With ωB97M-V/SMD//B3LYP-D4, we obtain for the first intermediate in the cleavage of the Ta–O bond of the Ta2O5 cluster model TaO(OH)2-OTaO(OH)2 by H3PO4 in aqueous solution (3 further explicit waters, etchant at 1 mol/L, a path on which the metal first binds the new group; at this point: with the bond whole and a new group other than water on the metal) a Ta-O Wiberg bond order (bond to the leaving group) of 0.82, an IAO charge on the central Ta atom of 1.91 e and a leaving O atom charge (IAO) of -0.78 e.